Simulation summary

compound, case, functional, remark, result
amorphous SiO2 with 4.1 OH per nm², "reaction [C4H9O3P]H* + HfCp(NMe2)3 → [C4H9O3P]Hf(C5H5)(NMe2)2* + HNMe2 (HfCp(NMe2)3 = (cyclopentadienyl)tris(dimethylamido)hafnium) at a full inhibitor layer of butylphosphonic acid (bound by BuPO3H2 + OH* → PC4H10O3* + H2O; 3.4 per nm²), less one molecule per cell,, 1.45 nm² cell, gas at 10 Pa", transition-state theory on optB88-vdW//r²SCAN+rVV10, not checked against measurements; an upper limit; one patch of a glass that a learned potential made; the slab has a lower form; with estimated vibrations, "log10 of the net rate per site in s⁻¹ at 150 °C, ignoring competing reactions 4.1; log10 of the net rate per site in s⁻¹ at 250 °C, ignoring competing reactions 4.1; log10 of the net rate per site in s⁻¹ at 350 °C, ignoring competing reactions 4.0"
a-Al2O3 slab with 7.2 surface OH per nm², "reaction [C2F3O2]* + Mo(CO)6 → [C2F3O2]Mo(CO)5* + CO at a full inhibitor layer of CF3COOH (bound by CF3COOH + OH* → C2O2F3* + H2O; 3.6 per nm²), surface cell area 1.11 nm², p = 10 Pa", transition-state theory on r²SCAN+rVV10, not checked against measurements; an unconfirmed saddle; one patch of a glass that a learned potential made; the separated products may be too high; the slab has a lower form; with estimated vibrations, "log10 of the net rate per site in s⁻¹ at 150 °C, ignoring competing reactions -11.8; log10 of the net rate per site in s⁻¹ at 250 °C, ignoring competing reactions -9.5; log10 of the net rate per site in s⁻¹ at 350 °C, ignoring competing reactions -7.9"
pristine TiN(100), "reaction [C4H9S]* + Mo(MeCp)(CO)2(NO) → [C4H9S]Mo(MeCp)(CO)(NO)* + CO (Mo(MeCp)(CO)2(NO) = dicarbonyl(methylcyclopentadienyl)(nitrosyl)molybdenum) at a full inhibitor layer of butanethiol (bound by BuSH → C4H9S* + ½ H2; 5.6 per nm²), surface cell area 1.78 nm², p = 10 Pa", transition-state theory on rev-vdW-DF2//r²SCAN+rVV10, "not checked against measurements; from a constrained structure, not a true saddle; the final products' energy is unknown; the reference layer relaxed to a lower form; with estimated vibrations", "log10 of the net rate per site in s⁻¹ at 150 °C, ignoring competing reactions -54.6; log10 of the net rate per site in s⁻¹ at 250 °C, ignoring competing reactions -44.9; log10 of the net rate per site in s⁻¹ at 350 °C, ignoring competing reactions -38.2"
clean (111) surface of copper, "reaction [C5H4N]* + Hf(MeCp)2Me(OMe) → Me* + [C5H4N]Hf(MeCp)2(OMe)* (Hf(MeCp)2Me(OMe) = methoxo(methyl)bis(methylcyclopentadienyl)hafnium) at a full inhibitor layer of pyridine (bound by pyridine → C5H4N* + ½ H2; 4.7 per nm²), surface cell area 1.48 nm², p = 10 Pa", transition-state theory on r²SCAN+rVV10, "not checked against measurements; from a constrained structure, not a true saddle; the final products' energy is unknown; with estimated vibrations", "log10 of the net rate per site in s⁻¹ at 150 °C, ignoring competing reactions -65.1; log10 of the net rate per site in s⁻¹ at 250 °C, ignoring competing reactions -53.3; log10 of the net rate per site in s⁻¹ at 350 °C, ignoring competing reactions -45.3"
bare W(110), "reaction HfCp(NMe2)3 → C11H22HfN3* + H* (by C-H scission; HfCp(NMe2)3 = (cyclopentadienyl)tris(dimethylamido)hafnium) at a full inhibitor layer of 3-hexyne (bound by hexyne → C6H9* + ½ H2; 3.4 per nm²), 1.48 nm² cell, gas at 10 Pa", transition-state theory on r²SCAN+rVV10, "not checked against measurements; a product has no bond to the surface, and might desorb; assumes that the H is carried off; with estimated vibrations", "log10 of the net rate per site in s⁻¹ at 150 °C, ignoring competing reactions -27.5; log10 of the net rate per site in s⁻¹ at 250 °C, ignoring competing reactions -23.6; log10 of the net rate per site in s⁻¹ at 350 °C, ignoring competing reactions -20.9"
a-HfO2 slab with 6.7 surface OH per nm², "reaction Hf(NMe2)4 → HfC8H24N4(H)* (in which the surface's O-H bond parts, with what it took from the surface in brackets; Hf(NMe2)4 = tetrakis(dimethylamido)hafnium) at a full inhibitor layer of butylamine (bound by BuNH2 + OH* → C4H10N* + H2O; 4.2 per nm²), less one molecule per cell,, surface cell area 1.19 nm², p = 10 Pa", transition-state theory on HSE06-D3(BJ)//r²SCAN+rVV10, "not checked against measurements; from a constrained structure, not a true saddle; one patch of a glass that a learned potential made; the product can fall back, so it assumes a further step that takes 1 s; the top may be a constrained point on the way into the layer; with estimated vibrations", "log10 of the net rate per site in s⁻¹ at 150 °C, ignoring competing reactions -11.9; log10 of the net rate per site in s⁻¹ at 250 °C, ignoring competing reactions -13.6; log10 of the net rate per site in s⁻¹ at 350 °C, ignoring competing reactions -14.8"
"OH- and NH-terminated β-Si3N4(0001) (6.0 OH/nm², 6.0 NH/nm²)", "reaction O-[C4H12NSi]* + MoO2Cl2 → O-MoOCl2(O[C4H12NSi])* at a full inhibitor layer of bis(dimethylamino)dimethylsilane (bound by SiMe2(NMe2)2 + H* → SiC4H12N* + C2H7N; 2.0 per nm²), surface cell area 1.50 nm², p = 10 Pa", transition-state theory on rev-vdW-DF2//r²SCAN+rVV10, "not checked against measurements; from a constrained structure, not a true saddle; the slab has a lower form; with estimated vibrations", "log10 of the net rate per site in s⁻¹ at 250 °C, ignoring competing reactions -19.6; log10 of the net rate per site in s⁻¹ at 400 °C, ignoring competing reactions -15.6; log10 of the net rate per site in s⁻¹ at 550 °C, ignoring competing reactions -13.0"
clean (0001) surface of ruthenium, "reaction [C2H3O2]* + HfI4 → I* + [C2H3O2]HfI3* at a full inhibitor layer of acetic acid (bound by AcOH → C2H3O2* + ½ H2; 7.6 per nm²), surface cell area 1.57 nm², p = 10 Pa", transition-state theory on r²SCAN+rVV10, "not checked against measurements; a chelated product may be lower; a product has no bond to the surface, and might desorb; with estimated vibrations", "log10 of the net rate per site in s⁻¹ at 150 °C, ignoring competing reactions -17.4; log10 of the net rate per site in s⁻¹ at 250 °C, ignoring competing reactions -14.3; log10 of the net rate per site in s⁻¹ at 350 °C, ignoring competing reactions -12.2"
a-Ta2O5 slab with 4.7 surface OH per nm², "reaction C6H6N* + H2 → aniline + H* at a full inhibitor layer of aniline (bound by aniline + OH* → C6H6N* + H2O; 3.9 per nm²), surface cell area 1.27 nm², p = 10 Pa", transition-state theory on ωB97M-V//r²SCAN+rVV10, r2SCAN+rVV10 missed its lab check on layers' densities and losses; one patch of a glass that a learned potential made; the loss may only thin the layer; the slab has a lower form, "log10 of the net rate per site in s⁻¹ at 150 °C, ignoring competing reactions -15.2; log10 of the net rate per site in s⁻¹ at 250 °C, ignoring competing reactions -11.8; log10 of the net rate per site in s⁻¹ at 350 °C, ignoring competing reactions -9.5; log10 of the net rate per site in s⁻¹ at 450 °C, ignoring competing reactions -7.8"
clean (110) surface of molybdenum, "reaction MoCl5 → MoCl4* + Cl* at a full inhibitor layer of pyrrole (bound by pyrrole → C4H4N* + ½ H2; 4.6 per nm²), less one molecule per cell,, surface cell area 1.54 nm², p = 10 Pa", transition-state theory on r²SCAN+rVV10, "not checked against measurements; other bonds change too; the inhibitors move aside, over an unknown barrier; the product can fall back, so it assumes a further step that takes 1 s; with estimated vibrations", "log10 of the net rate per site in s⁻¹ at 250 °C, ignoring competing reactions -1.0; log10 of the net rate per site in s⁻¹ at 400 °C, ignoring competing reactions -0.8; log10 of the net rate per site in s⁻¹ at 550 °C, ignoring competing reactions -0.6"
hydroxylated m-ZrO2(-111) slab carrying 4.5 bridging OH per nm², "reaction [C5H13O2Si]* + HfCl4 → Cl* + [C5H13O2Si]HfCl3* at a full inhibitor layer of trimethoxy(propyl)silane (bound by Si(nPr)(OMe)3 + H* → SiC5H13O2* + CH4O; 2.3 per nm²), less one molecule per cell,, surface cell area 1.33 nm², p = 10 Pa", transition-state theory on optB88-vdW//r²SCAN+rVV10, "not checked against measurements; other bonds change too; the product can fall back, so it assumes a further step that takes 1 s; with estimated vibrations", "log10 of the net rate per site in s⁻¹ at 150 °C, ignoring competing reactions -25.5; log10 of the net rate per site in s⁻¹ at 250 °C, ignoring competing reactions -19.8; log10 of the net rate per site in s⁻¹ at 350 °C, ignoring competing reactions -16.7"
amorphous TiO2 with 4.1 OH per nm², "reaction O-[C5H13O2Si]* + Hf(NMe2)4 → O-Hf(NMe2)3* + [C5H13O2Si]NMe2 (Hf(NMe2)4 = tetrakis(dimethylamido)hafnium) at a full inhibitor layer of trimethoxy(propyl)silane (bound by Si(nPr)(OMe)3 + H* → SiC5H13O2* + CH4O; 2.0 per nm²), 1.46 nm² cell, gas at 10 Pa", transition-state theory on optB88-vdW//r²SCAN+rVV10, "not checked against measurements; from a constrained structure, not a true saddle; one patch of a glass that a learned potential made; the separated products may be too high; with estimated vibrations", "log10 of the net rate per site in s⁻¹ at 150 °C, ignoring competing reactions -3.8; log10 of the net rate per site in s⁻¹ at 250 °C, ignoring competing reactions -4.2; log10 of the net rate per site in s⁻¹ at 350 °C, ignoring competing reactions -4.5"
"Cu2O(100) with a bridging OH density of 5.6 nm⁻², as a model of the native oxide on Cu", "reaction O-[C3H9Si]* + Ru(EtCp)2 → O-Ru(EtCp)* + [C3H9Si]EtCp (Ru(EtCp)2 = bis(ethylcyclopentadienyl)ruthenium) at a full inhibitor layer of (dimethylamino)trimethylsilane (bound by SiMe3(NMe2) + H* → SiC3H9* + C2H7N; 2.8 per nm²), less one molecule per cell,, surface cell area 1.43 nm², p = 10 Pa", transition-state theory on rev-vdW-DF2//r²SCAN+rVV10, "not checked against measurements; from a constrained structure, not a true saddle; the final products' energy is unknown; with estimated vibrations", "log10 of the net rate per site in s⁻¹ at 150 °C, ignoring competing reactions -54.0; log10 of the net rate per site in s⁻¹ at 250 °C, ignoring competing reactions -44.0; log10 of the net rate per site in s⁻¹ at 350 °C, ignoring competing reactions -37.1"
a-InGaZnO4 slab with 6.9 surface OH per nm², "reaction O-[C3H9Si]* + Hf(NMe2)4 → O-Hf(NMe2)3* + [C3H9Si]NMe2 (Hf(NMe2)4 = tetrakis(dimethylamido)hafnium) at a full inhibitor layer of (dimethylamino)trimethylsilane (bound by SiMe3(NMe2) + H* → SiC3H9* + C2H7N; 3.4 per nm²), surface cell area 1.16 nm², p = 10 Pa", transition-state theory on rev-vdW-DF2//r²SCAN+rVV10, "not checked against measurements; from a constrained structure, not a true saddle; one patch of a glass that a learned potential made; the slab has a lower form; with estimated vibrations", "log10 of the net rate per site in s⁻¹ at 150 °C, ignoring competing reactions -32.8; log10 of the net rate per site in s⁻¹ at 250 °C, ignoring competing reactions -27.7; log10 of the net rate per site in s⁻¹ at 350 °C, ignoring competing reactions -24.1"